DFT results

compound	case	functional	remark	gallium-71 quadrupolar coupling C_Q [MHz]	quadrupolar asymmetry parameter η_Q
amorphous In-Ga-Zn oxide (In:Ga:Zn = 1:4:1)	Ga atom (bonded to 5 O; 3.84 Å from the defect) at an O vacancy (charge +2; the missing O was bonded to 1 In, 2 Ga and 1 Zn; nearest metals In at 2.4 Å, Ga at 2.5 Å, Zn at 2.7 Å, Ga at 2.8 Å and Zn at 3.2 Å)	DFT (r2SCAN)	such values missed their lab check; a learned potential made the glass; includes a lasting rearrangement of the glass	-20.3	0.45
amorphous Ga2O3	Ga atom (bonded to 4 O; 3.20 Å from the defect) at an O vacancy holding one H (charge -1; as H on metal; the missing O was bonded to 3 Ga; nearest metals Ga at 1.6 Å, Ga at 1.9 Å, Ga at 2.1 Å, Ga at 3.2 Å and Ga at 3.4 Å)	DFT (r2SCAN)	such values missed their lab check; a learned potential made the glass; metals trap two of the electrons	11.2	0.54